Computed values

At the r²SCAN+rVV10 level, a MoS2 monolayer with Cl on 2.9 S sites per nm² (surface area of 1.40 nm² per cell) (remark: from a provisional projection) shows a mean ICOHP of the intact back bonds to S before the modification (surface Mo bonded to 1 Cl of the added atoms) of -3.46 eV and a mean ICOHP of the intact back bonds to S after the modification (surface Mo bonded to 1 Cl of the added atoms) of -3.43 eV.